Computed values

Formula, Case, Functional, Remark, Result
H3O⁺-assisted Si–O bond cleavage by HF in the low-k organosilicate cluster model Si(CH3)2(OH)-OSi(OH)3 in aqueous solution, "direct reaction with 1 M pre-associated etchant without forming an adduct, 3 extra explicit solvent waters", PBE0-D3(BJ)/SMD//B3LYP-D4, this method missed its lab check, "complexation free energy at 25 °C (reactant complex minus separated reactants) 5.3 kJ/mol; product-complex free energy at 25 °C, referenced to the free reactants 1.7 kJ/mol"
the reaction NiH(tmeda)Cl* + H* → Ni(tmeda)Cl* + H2* on Al-terminated Ni2Al3(10-11), tmeda: tetramethylethylenediamine, harmonic transition-state theory on rev-vdW-DF2, this method missed its lab check on barriers, "base-10 logarithm of the per-site forward rate constant in s⁻¹ at 200 °C and unit coverages -0.8; base-10 logarithm of the per-site forward rate constant in s⁻¹ at 300 °C and unit coverages 1.7; base-10 logarithm of the per-site forward rate constant in s⁻¹ at 400 °C and unit coverages 3.5; lg(k_rev/s⁻¹) at 300 °C, site-normalised, unit coverages 4.8"
non-crystalline InGaZnO4, "O atom (bonded to 1 Ga and 2 Zn; 3.12 Å from the defect) at an O vacancy (charge +2; the missing O was bonded to 4 Zn; nearest metals Zn at 2.3 Å, Zn at 2.4 Å, Zn at 2.4 Å, Zn at 3.3 Å and Zn at 3.4 Å)", r2SCAN meta-GGA, such values missed their lab check; a learned potential made the glass, ¹⁷O quadrupolar coupling constant C_Q 4.73 MHz; quadrupolar asymmetry 0.14
O diffusion along the Σ5 (001) twist grain boundary in bcc Mo, -, GGA-PBEsol, the same calculation in r2SCAN missed its lab check, "activation energy Q for diffusion parallel to [310], incl. any defect formation 1.02 eV; activation energy Q for diffusion parallel to [-130], incl. any defect formation 1.02 eV"
bare β-Mo2N-type tetragonal W2N(001), "ordered monolayer of the phosphonic acid C4H11O3P (R-PO(OH)2 → RPO3H* + ½ H2, R = butyl), molecular coverage 3.64 nm⁻², 2 per periodic cell", r2SCAN+rVV10 on rev-vdW-DF2 geometries, "not checked against measurements; the uncoated surface has a lower, rebuilt form", SAM formation energy per molecule vs the unfunctionalized surface and gas-phase precursor (negative if exothermic) -4.11 eV
amorphous 4:2:3 indium-gallium-zinc oxide, "In atom (bonded to 6 O; 3.94 Å from the defect) at an O vacancy with one H 3.5 Å away (charge -1; as H on metal; the missing O was bonded to 3 In and 1 Zn; the metals nearest to the vacant site are In at 1.9 Å, In at 2.2 Å, In at 2.2 Å, In at 2.4 Å and Zn at 2.9 Å)", LAK on r2SCAN geometries, "such values missed their lab check, which had only other elements; a learned potential made the glass; it may ionize in a larger cell; metals trap two of the electrons, and in HSE06 such forms are almost never as stable as charge +1", C_Q (e²qQ/h) of ¹¹⁵In -213 MHz
bare Co(0001), "C atom (in CH2O; bonded to 2 H and O, and to Co of the surface) of the adsorbed product of the step OMe* → H2C=O* + H* (earlier: OMe is adsorbed alone), coverage 1.19 per nm²", r2SCAN ΔSCF on r2SCAN+rVV10 geometries, not checked against measurements; the product may have lower forms, "core-level C 1s binding-energy shift (relative to C bonded to 3 H and O in gaseous MeOH, after adding the adsorbate-free surface's work function) -3.04 eV; initial-state part of the C 1s shift (relative to C bonded to 3 H and O in gaseous MeOH, after adding the adsorbate-free surface's work function) 1.64 eV; final-state (screening) part of the C 1s shift (relative to C bonded to 3 H and O in gaseous MeOH, after adding the adsorbate-free surface's work function) -4.68 eV"
reaction N2H4* → 2 NH2* on Ru(10-15) precovered with 2.2 tmm per nm², "1.35 nm² cell, tmm: trimethylenemethane", rev-vdW-DF2, this method missed its lab check on clean surfaces' barriers; the layer has a lower arrangement that the search missed; counts from the reactant's rearranged layer; the search may have missed a lower arrangement of the layer, "reverse activation energy relative to the separately adsorbed products 2.97 eV; ETS(covered) − ETS(clean), both relative to the gas phase 0.43 eV"
an extra Zr atom in amorphous Mo2C, "relaxed from the largest voids, mean over sites", r2SCAN meta-GGA, this method missed its lab check; a learned potential made the glass; other atoms move most in some hops; single hops understate the barrier to diffusion, "Em of the easiest single hop 3.52 eV; insertion energy at the transition state of the easiest hop, with respect to bulk Zr 3.61 eV"
glassy GeSe2, "one NH3 molecule, at the transition state in the bottleneck of one simulation cell, centered 2.56 Å from the nearest atom of the unperturbed glass, shortest contact H···Se 2.45 Å", r2SCAN+rVV10, a learned potential made the glass; a lower path may be missing, "ω_harm of the guest (7th highest mode, fixed host) 530 1/cm; ω_harm of the guest (8th highest mode, fixed host) 480 1/cm; ω_harm of the guest (9th highest mode, fixed host) 260 1/cm; ω_harm of the guest (10th highest mode, fixed host) 230 1/cm; ω_harm of the guest (11th highest mode, fixed host) 170 1/cm"
a free-standing (001) film of 6 cation layers cut from monoclinic (P21/c) ZrO2, "2×1 cell, bare, doped with 1 N for O and 1 F for O per 54 Å² cell, dopants in the second cation layer", r2SCAN+rVV10, not checked against measurements, average number of cation neighbors of N 4; mean N bond distance 2.150 Å; average Bader charge of N -1.66 e; average number of cation neighbors of F 3; mean F bond distance 2.300 Å; average Bader charge of F -0.81 e
the gas-phase ligand exchange ZrH3F + SiH4 → ZrH4 + SiH3F, -, collision-limit rate theory on ωB97M-V//ωB97X-D3(BJ), "not checked against measurements; no saddle was found, and the real rate may be far lower", base-10 logarithm of an upper limit to the limiting high-pressure rate constant k∞ in cm³ molecule⁻¹ s⁻¹ at 100 °C -27.1; base-10 logarithm of an upper limit to the limiting high-pressure rate constant k∞ in cm³ molecule⁻¹ s⁻¹ at 200 °C -23.3; base-10 logarithm of an upper limit to the limiting high-pressure rate constant k∞ in cm³ molecule⁻¹ s⁻¹ at 300 °C -20.8; base-10 logarithm of an upper limit to the limiting high-pressure rate constant k∞ in cm³ molecule⁻¹ s⁻¹ at 400 °C -19.1